First-principles data

1. hydroxylated monoclinic ZrO2 (-111) surface with 4.5 bridging OH/nm², after uptake of 4.5 HCl/nm², 1.33 nm² slab cell: RPBE//r2SCAN+rVV10 (remark: a rebuilt layer, which a real surface needn't reach) ΔV_vac relative to the unmodified surface, referenced to the bulk-like potential in the slab interior 1.60 eV
2. HCl-adsorbed a-HfO2 (5.0 HCl/nm², initially bare surface), 1.20 nm² slab cell: RPBE//r2SCAN+rVV10 (remark: a rebuilt layer, which a real surface needn't reach; one patch of a glass that a learned potential made) ΔV_vac relative to the unmodified surface, referenced to the bulk-like potential in the slab interior 0.38 eV